DFT results

crystal & space group & case & theory & remark & mean density of states in a window of roughly ±0.2 eV centred on E_F [states/eV per atom] \\
\hline
tetragonal intermetallic Sc₂ZrPd & P4/mmm & +0.5% isotropic strain within the (001) plane & optB86b-vdW & doubtful: the average over energy may be far from the value at the Fermi level itself, and can even change the other way & 1.150 \\
tetragonal intermetallic CaAu₂Sn₇ & I4/mmm & - & MS0 & - & 0.431 \\